{"formula": "the reaction (CH3)2NNH2* → N(CH3)2* + NH2* on Ir(111) precovered with 1.9 hfac per nm²", "case": "1.61 nm² cell, hfac: hexafluoroacetylacetonate", "xc": "optB88-vdW//rev-vdW-DF2", "remark": "the same calculation in rev-vdW-DF2 missed its lab check on clean surfaces' barriers", "forward activation barrier from the adsorbed reactant [eV]": 0.30}
{"formula": "loss of one Cl atom from adsorbed SiHCl2 to the Rh(100) surface, leaving SiHCl* and Cl*", "xc": "optB88-vdW//rev-vdW-DF2", "remark": "the same calculation in rev-vdW-DF2 missed its lab check; further bonds break past the saddle", "forward activation barrier from the adsorbed reactant [eV]": 0.01}